First-principles data

With PBEsol, we obtain for HgZnCd4S6 (space group Cm, #8) an average volume per atom of 23.9 Å³ per atom.